Task: estimate the rev-vdW-DF2 result for subsurface N interstitial at the Al-terminated Al3Ti(110) surface (energetically most favourable site up to 2.15 Å into the slab, at 1.4 N atoms per square nanometre).
Answer: vibrational frequency of N in the fixed host (lowest of three modes) 250 cm⁻¹, vibrational frequency of N in the fixed host (middle of three modes) 462 cm⁻¹ and vibrational frequency of N in the fixed host (highest of three modes) 583 cm⁻¹

Task: estimate the rev-vdW-DF2 result for subsurface N interstitial at the Si-terminated ZrSi2(021) surface (axes c < a < b, the most weakly bound atom of an adsorbed layer of 4.9 N atoms/nm² (3 per cell), with the others left on the surface, most stable site 2.58 to 5.16 Å deep).
Answer: vibrational frequency of N in the fixed host (lowest of three modes) 329 cm⁻¹, vibrational frequency of N in the fixed host (middle of three modes) 583 cm⁻¹ and vibrational frequency of N in the fixed host (highest of three modes) 740 cm⁻¹